At the r2SCAN+rVV10 level, a slab model of the orthorhombic Pca21 Hf0.5Zr0.5O2 (010) surface (free-standing, 6 cation layers) (polar axis c, Hf and Zr in alternate planes, 2×1 cell, bare, doped with 2 Gd for Hf and 1 O vacancy per 53 Å² cell, dopants in the second cation layer) (remark: not checked against measurements; includes a move of the O vacancy to the surface) shows a site-averaged gadolinium effective coordination number of 7.0, a ⟨d_bond⟩ of Gd of 2.335 angstrom, an average Bader charge on the gadolinium atoms of 2.12 e, a nearest-neighbor Gd–Gd distance of 3.60 angstrom, a nearest oxygen vacancy–gadolinium distance of 3.86 angstrom and a mean Δ(bond vector) far from dopants of 0.05 angstrom. According to r2SCAN on HSE06 geometries, a barium dopant on a hafnium site adjacent to interstitial fluorine in baddeleyite-type HfO2 (charge 0, spin 1/2, about C1 symmetry, nucleus: F with 3 Hf at 2.17 to 2.66 Å, 2 O at 2.27 to 2.37 Å and 1 Ba at 2.40 Å, part of the defect, 3.02 Å from the atom with the most spin) (remark: a lower, rearranged state exists; in a test radical the isotropic part was over 25% off the all-electron value) has an isotropic ¹⁹F hyperfine coupling constant of -2.02 MHz and a ¹⁹F dipolar hyperfine coupling T (A∥ = A_iso + 2T) of 1.95 MHz. According to DFT-r2SCAN, an In atom (bonded to 6 O; 3.85 Å from the defect) at interstitial H (charge -1; as a hydroxyl; nearest metals In at 2.4 Å, In at 2.7 Å, In at 2.7 Å, In at 3.3 Å and In at 3.4 Å) in In-Zn-O in the amorphous phase (In:Zn at. ratio 2:1) (remark: not checked against measurements; a learned potential made the glass; it may ionize in a larger cell; metals trap two of the electrons, and in HSE06 such forms are almost never as stable as charge +1; without the cell's charged background, about 0.2 eV higher per unit of positive charge; with the core hole its sign may differ) has an In 1s XPS binding energy shift (initial-state approximation) referenced to the mean of all In sites in the defect-free film of -0.08 eV and an In 1s binding energy shift in the initial-state approximation, relative to the same atom without the defect of 0.09 eV. According to PW6B95-D3(BJ)//ωB97X-D3(BJ), the reaction of SiH3Br with H2 to form SiH4 and HBr in the gas phase (remark: the same calculation in ωB97M-V missed its lab check on activation energies) has a ΔH‡ (298 K, singlet path, vs. separated reactants) of 216.0 kJ/mol. According to TASK on r2SCAN geometries, BP (F-43m) with Ge on 3.12% of the B sites (1.3×10²¹ cm⁻³) (periodic array of neutral dopants, at the undoped r2SCAN lattice, no spin-orbit coupling) (remark: not checked against measurements) has an impurity scattering potential for electrons (rms matrix element times cell volume) at q = 0.69 Å⁻¹ and 0.04 eV from the conduction band edge of 10 eV Å³. At the DFT-HSE06 level, H interstitial in amorphous In-W-Zn-O (In:W:Zn = 3:1:2) (over 18 sampled electron-trap-capable sites, EC − EF = 0 eV) (remark: a learned potential made the glass; not checked against measurements; single trapped electrons weren't searched, and may be lower in hybrids) shows a site fraction with stable q = +1 of 67 % and a site fraction with stable q = -1 of 33 %. According to r2SCAN+rVV10, polar Pca2₁ ZrO2 containing Ho on 18.8% of cation sites together with compensating O-site vacancies on 4.69% of O sites (0 GPa, Zr26Ho6O61 quasirandom supercell, single configuration) (remark: the polar phase is strongly distorted; a more distorted form of the stress-free polar phase is lower) has an effective coordination of Ho atoms of 6.5, a mean bond length of holmium atoms of 2.278 angstrom, an effective coordination of Zr atoms of 6.5, a mean bond length of zirconium atoms of 2.143 angstrom, an effective coordination of O atoms of 3.4 and a mean bond length of oxygen atoms of 2.161 angstrom. According to RPBE//rev-vdW-DF2, the reaction Ta((CH3)3CN)(N(CH3)2)2(NH2)* → Ta((CH3)3CN)(N(CH3)2)2(NH)* + H* on N-terminated ε-TaN(10-11) has an Ea from the adsorbed reactant of 1.07 eV. According to DFT-r2SCAN, a silicon-on-hafnium antisite defect adjacent to interstitial hydrogen in HfSiO4 in I41/amd (defect charge of +1) (remark: such values missed their lab check) has an O 1s binding energy shift relative to defect-free bulk in the initial-state approximation (single atom 2.6 Å from the defect centre) of -0.66 eV, an O 1s binding energy shift relative to defect-free bulk in the initial-state approximation (single atom 2.9 Å from the defect centre) of 1.44 eV, an O 1s binding energy shift relative to defect-free bulk in the initial-state approximation (single atom 3.4 Å from the defect centre) of 0.27 eV and an O 1s binding energy shift relative to defect-free bulk in the initial-state approximation (single atom 3.9 Å from the defect centre) of 0.30 eV. According to harmonic transition-state theory on optB88-vdW//rev-vdW-DF2, Si3H8* → SiH3SiH2* + SiH3* on F-precovered, Si-terminated TaSi2(10-12) (15.7 F/nm²) (periodic surface cell of 1.53 square nanometres) (remark: the same calculation in rev-vdW-DF2 missed its lab check on clean surfaces' barriers; the layer has a lower arrangement that the search missed; the surface itself rearranges; counts from the reactant's rearranged layer; the search may have missed a lower arrangement of the layer; may include a further rebuilding of the surface; no saddle, and the path may rise further) has a log₁₀ of the reaction probability per gas-surface collision at 300 °C, without blocking by the layer of -20.0. According to HSE06//r2SCAN+rVV10, the removal of one surface atom as PCl3(g) on initially bare (110)-oriented InP after a surface uptake of 8.2 × 10¹⁴ HCl/cm² (in-plane supercell area: 1.47 nm2) (remark: not checked against measurements; a rebuilt layer, which a real surface needn't reach; an upper bound) has a removal energy of the most easily removed site found, with surface species providing any ligands of 4.13 eV. At the DFT-r2SCAN level, a boron dopant on an aluminum site adjacent to a sulfur dopant on a nitrogen site in w-AlN (lowest-energy configuration for each charge state) (remark: not checked against measurements) shows a lowest principal value of the force dipole tensor at defect charge q = +1, Fermi level at the top of the valence band (positive when it dilates the crystal) of -2.8 eV, an elastic dipole tensor, middle principal component, q = +1, EF at VBM, positive if the defect expands the lattice of 2.2 eV and a largest principal elastic dipole component, q = +1, Fermi level referenced to and set at the VBM (positive sign for lattice dilation) of 8.8 eV. At the r2SCAN+rVV10 level, a bilayer of BiTeBr (Br-Bi-Te from the bottom) on BiTeBr (Te-Bi-Br from the bottom) in AbC AcB stacking (site letters run upward through the stack, cations lowercase and anions uppercase) (remark: not checked against measurements) shows an energy of the top of the valence band measured from the vacuum level on the upper side, at 0.20 of the distance from Γ to K of -5.945 eV, a layer-projected weight of the valence band maximum (VBM) on layer 1 from the bottom of 42 %, a layer-projected weight of the valence band maximum (VBM) on layer 2 from the bottom of 58 %, an energy of the conduction band bottom at the zone centre with the top-side vacuum level set to zero of -4.098 eV, a share of the CBM partial charge density in layer 1 from the bottom of 55 % and a share of the CBM partial charge density in layer 2 from the bottom of 45 %. At the binary-encounter-Bethe (BEB) theory on Hartree-Fock orbitals with an ωB97M-V threshold level, gaseous MgCpCl (name: chloro(cyclopentadienyl)magnesium) (remark: not checked against measurements) shows an electron-impact ionization rate constant (Maxwellian EEDF, Te = 2 eV) of 5.6e-16 m³/s, an electron-impact ionization rate constant (Maxwellian EEDF, Te = 3 eV) of 4.1e-15 m³/s, an electron-impact ionization rate constant (Maxwellian EEDF, Te = 5 eV) of 2.4e-14 m³/s and an electron-impact ionization rate constant (Maxwellian EEDF, Te = 10 eV) of 1.2e-13 m³/s. According to optB88-vdW//rev-vdW-DF2, Al(C2H5)2(hfac) adsorbed on Al/Cu-terminated θ-CuAl2(101) (hfac: hexafluoroacetylacetonate) (remark: the same calculation in rev-vdW-DF2 missed its lab check) has a binding energy to the surface (negative if bound) of -2.06 eV and a formation energy w.r.t. Al(s) + CH4(g) + H2O(g) + HF(g) + H2(g) of 8.13 eV. At the PBE0-D3(BJ) on r2SCAN+rVV10 geometries level, the reaction Ca-O + NH3 → Ca-NH2 + H-O of one molecule with one Ca-O bond in CaMgSi2O6 in the amorphous state (one typical bond of length 2.36 Å, attacked Ca linked to 6 O, leaving O linked to 1 Si, 1 Mg and 1 Ca making 104° and 129° with the bond) (remark: the same calculation in r2SCAN+rVV10 missed its lab check on reaction energies; a learned potential made the glass; other bonds change too; the search is unsure in glasses with a metal; the attacked bond doesn't fully break) shows a ΔrE relative to the infinitely separated molecule and glass, negative if exoergic of 1.72 eV. At the DFT-HSE06 level, a Si dangling bond (backed by two Si and one O) with added S near the interface of HfO2/SiO2 on Si(001) (0.5 Å into the Si from interface 4, the lower (001) face of Si against SiO2) (remark: one site in one model; the site was built around H, so may be tight; a lower structure may be missing; its depth differs with its charge; not checked against measurements) shows a passivation reaction energy (negative if exothermic) exchanging atoms with orthorhombic S8 (Fermi level at mid-gap of Si) of -1.27 eV and a passivation energy E_pass (H2S in, H2 out, negative = exothermic) at midgap Fermi level of Si of -0.84 eV. At the r2SCAN ΔSCF on r2SCAN+rVV10 geometries level, an N atom (in H3N2; bonded to H and N, and to 2 In of the surface) of the adsorbed product of the step OH* + N2H4 → NHNH2* + H2O on hydroxylated (111) surface of bixbyite-type In2O3 with a bridging OH coverage of 3.4 nm⁻² (coverage = 0.56/nm2) (remark: the product may have lower forms) shows a BE(N 1s) relative to E_vac of the surface prior to adsorption (single-line experimental calibration) of 403.30 eV. According to RPBE on rescaled r2SCAN geometries, a free-standing 1.25 nm thick (0001) film of Pd2Si in P-62m (7 atomic layers, both faces Pd/Si-terminated and cut 1.75 Å above the next Pd/Si layer) has an electronic density of states at the Fermi energy, N(EF) of 0.119 states/(eV atom). At the LDA on r2SCAN+rVV10 geometries level, a shorted capacitor of tetragonal (P4mm) PbTiO3 (001) between Co-ended CoAl(001) electrodes (16 cation planes thick, ending in TiO2 below and PbO above, CsCl-type CoAl strained to fit the film, abrupt single-domain model) (remark: not checked against measurements; carriers spilled into the film in r2SCAN+rVV10, so barriers and fields reflect a pinned band edge, not the interface; sensitive to spin; such voltages were far off in lab checks, mostly with the wrong sign) shows a built-in bias from the top-minus-bottom electron barrier difference at zero electric displacement of -0.01 V. According to r2SCAN+rVV10, the reaction N-H* + In(NMe2)3 → N-In(NMe2)2* + HNMe2 (first ligand exchange) on β-Si3N4(0001) with 6.0 NH2 and 6.0 NH per nm² (1.50 nm² cell) has a TS bond length of the new H-N bond of 1.35 angstrom, a TS bond length of the new In-N bond of 2.23 angstrom, a TS bond length of the scissile N-H bond of 1.29 angstrom, a TS bond length of the scissile In-N bond of 2.23 angstrom and a lower limit of the transition-state imaginary vibrational frequency of 1257 1/cm. According to TASK, C in place of Si close to the boundary between the SiO2 film and the 4H-SiC(1-100) substrate (d = 1.3 Å into 4H-SiC (interface 2), bonds to 3 C + 1 O) (remark: one site in one model; the same calculation in HSE06 missed its lab check) has a defect effective U parameter centered on charge state 0 of 4.16 eV and a defect effective U parameter centered on charge state -1 of -0.84 eV. At the RPBE ΔSCF on r2SCAN+rVV10 geometries level, a Cl atom (bonded to 3 Pt of the surface; one of 2 alike) of the adsorbed product of the step WCl4* → WCl3* + Cl* (earlier: WCl5 dissociates at its bond to Cl) on bare Pt(111) (coverage 0.94 per nm²) (remark: not checked against measurements; the program warned about the relaxation's electronic state; the product may have lower forms) shows a Cl 2p3/2 binding energy shift relative to Cl bonded to H in gas-phase HCl (work function of the adsorbate-free surface added) of -3.46 eV. At the B2GP-PLYP-D3(BJ)//ωB97X-D3(BJ) level, the gas-phase dissociation La(NH2)(OiPr)2 → La(OiPr)2 + NH2 (remark: not checked against measurements) shows a BDE at 0 K of 3.78 eV.